DFT results

Within PET-MAD-S 1.6 (machine-learned potential), a neutral In-on-As antisite (site 4 of 4) in In6PAs4Sb in Pm (24-atom cell, from the pure elements) is found to have a ΔEf of 2.23 eV.

A neutral Al interstitial in ordered Ga₀.₅Al₀.₅N in No. 156 (36-atom supercell, referenced to the pure elements) was studied in PET-OMat-S (machine-learned potential), where its ΔEf equals 6.53 eV.

Within PBE+D3, a neutral O vacancy in NaSr₂O₆Cl in No. 225 (40-atom supercell, referenced to the pure elements) (remark: doubtful: it includes the strain energy of another functional's geometry) is found to have a ΔEf of 1.24 eV.

Within DFT-r2SCAN, a neutral Zr vacancy in ordered Hf₀.₆Zr₀.₄N in No. 166 (30-atom supercell, referenced to the pure elements) (remark: doubtful) is found to have a ΔEf of 2.53 eV.

A neutral Cd vacancy (site 2 of 4) in Cd₃HgZnSe₅ (cadmium mercury zinc selenide) in No. 8 (40-atom supercell, referenced to the pure elements) was studied in DFT-r2SCAN, where its ΔEf equals 3.46 eV.

Within DFT-PBEsol, a neutral Mo-on-Hf antisite (3-fold site) in HfMoCN in P3 (36-atom cell, from the pure elements) is found to have a ΔEf of 1.74 eV.

A neutral Cd vacancy (site 2 of 2) in CdZn₂O₃ (cadmium zinc oxide) in No. 156 (36-atom supercell, referenced to the pure elements) was studied in MACE-MPA-0+D3(BJ) (machine-learned potential), where its ΔEf equals 3.94 eV.

A neutral Al-on-Sb antisite (site 1 of 4) in Al3AsSb2 in P3m1 (48-atom cell, from the pure elements) was studied in PBEsol+D3(BJ) (remark: doubtful: it includes the strain energy of another functional's geometry), where its ΔEf equals 2.25 eV.

Within DFT-PBEsol, a neutral In-on-Ga antisite defect in InGaMgO₄ (indium gallium magnesium oxide) in No. 160 (28-atom supercell, referenced to the pure elements) is found to have a ΔEf of 1.42 eV.

Within LAK, a neutral S interstitial in HfSSe in No. 156 (27-atom supercell, referenced to the pure elements) (remark: doubtful: it includes the strain energy of another functional's geometry) is found to have a ΔEf of 2.61 eV.

Within DFT-PBE, a neutral O interstitial in Ca₃PbF₈ (calcium lead fluoride) in No. 221 (24-atom supercell, referenced to the pure elements) (remark: doubtful: a label or description may not fit the structure that was computed) is found to have a ΔEf of 3.39 eV.

A neutral Mg vacancy in ilmenite-type MgGeO₃ (40-atom supercell, referenced to the pure elements) was studied in DFT-PBEsol, where its ΔEf equals 9.09 eV.

Within DFT-r2SCAN, a neutral Ge vacancy (next to 1 Ge and 3 Si) in Ge₂Si in No. 156 (24-atom cell, Ge-rich growth conditions) (remark: doubtful: it includes the strain energy of another functional's geometry) is found to have a ΔEf of 2.93 eV.

A neutral Cu interstitial in Sn₂GeSi₉ in No. 157 (36-atom supercell, referenced to the pure elements) was studied in AM05 (remark: doubtful: it includes the strain energy of another functional's geometry), where its ΔEf equals 0.95 eV.

A neutral Cd vacancy (site 5 of 5) in Cd₅Zn₂SSe₆ in No. 160 (42-atom supercell, referenced to the pure elements) was studied in MACE-MPA-0 (machine-learned potential), where its ΔEf equals 2.42 eV.

Within DFT-PBE, a neutral O vacancy (next to 1 Cd and 3 Mg) in MgCdZnO3 in P3m1 (24-atom cell, from the pure elements) is found to have a ΔEf of 4.48 eV.

Within r2SCAN+D3(BJ), a neutral C vacancy (next to 3 Ge and 1 Si) in GeSi₂C₃ in No. 156 (24-atom supercell, referenced to the pure elements) (remark: doubtful: it includes the strain energy of another functional's geometry) is found to have a ΔEf of 3.07 eV.

Within r2SCAN+rVV10, a neutral Hf vacancy in HfTiTe4 in P-3m1 (24-atom cell, from the pure elements) is found to have a ΔEf of 4.86 eV.

Within MACE-MPA-0 (machine-learned potential), a neutral Se vacancy in Pb2SSe in R-3m (28-atom cell, from the pure elements) is found to have a ΔEf of 1.96 eV.

A neutral Mg-on-Hf antisite defect in MgHfB₄ (magnesium hafnium boride) in No. 47 (24-atom supercell, referenced to the pure elements) was studied in DFT-r2SCAN, where its ΔEf equals 2.43 eV.

A neutral Te vacancy (site 1 of 4) in a sheet of Sb4AsTe4Br (20-atom cell, from the pure elements) was studied in DFT-r2SCAN (remark: doubtful: it includes the strain energy of another functional's geometry), where its ΔEf equals 1.00 eV.

Within DFT (LDA), a neutral Ni-on-S antisite defect in Ni₃S₄ (nickel sulfide) in No. 141 (28-atom cell, Ni-rich growth conditions) (remark: doubtful: it includes the strain energy of another functional's geometry) is found to have a ΔEf of 1.47 eV.

A neutral N-on-C antisite defect in Ti₃HfCN₃ in No. 160 (32-atom supercell, referenced to the pure elements) was studied in SevenNet-l3i5 (machine-learned potential), where its ΔEf equals -1.68 eV.

A neutral Hf vacancy (next to 3 Se and 3 Te) in Hf2SSe2Te in P3m1 (24-atom cell, from the pure elements) was studied in MACE-MPA-0 (machine-learned potential) (remark: doubtful: it includes the strain energy of another functional's geometry), where its ΔEf equals 4.21 eV.